First-principles data

Calculations on Hf2RuAl3 in P63/mmc (+2.4% uniaxial strain along [11-20]) with HSEsol yield a calculated band gap of 0.00 eV.
With optB88-vdW, we obtain for tetragonal In₅Pd in P4/mmm (uniaxial strain ∥ [110]: -1.5%) a calculated band gap of 0.00 eV.
With hybrid DFT (HSE06), we obtain for cubic ZnNaCs₂F₆ in Fm-3m (+0.5% (111) biaxial strain) a calculated band gap of 0.00 eV.
Calculations on hexagonal Co₂Ir₃Mo in P-6m2 (constrained to the MoCu₃Co₂ lattice) with PBEsol+DMFT yield a calculated band gap of 0.00 eV.
Calculations on orthorhombic CdCo₆Mn₅ in Cmmm with DFT (PBEsol) yield a calculated band gap of 0.00 eV.
Calculations on monoclinic Si₈H₁₉AlCl₂N₂ in P2₁ with DD-RSH-CAM+SOC yield a calculated band gap of 6.20 eV.
Calculations on alpha-cristobalite GeO₂ with BEEF-vdW yield a calculated band gap of 3.26 eV. When GeO2 (rutile, P42/mnm) is measured, the band gap is 4.6 eV.
With GW (G0W0 from r2SCAN), we obtain for tetragonal SnCs₂Cl₄I₂ in I4/mmm a calculated band gap of 3.60 eV.
With DFT-LDA, we obtain for PtBr3 in P321 a calculated band gap of 0.00 eV.
Calculations on orthorhombic GeAsSe in Pnna (uniaxial strain ∥ [100]: +3%) with TPSSh yield a calculated band gap of 2.09 eV.
With DFT (PBEsol), we obtain for orthorhombic Lu₂Ba₂O₅ in Ima2 ((100) biaxial strain, ε_∥ = +1.5%, ε_⊥ = 0) a calculated band gap of 2.30 eV.
Calculations on monoclinic WVS₄ in C2/m with HSE06+D3(BJ) yield a calculated band gap of 0.00 eV.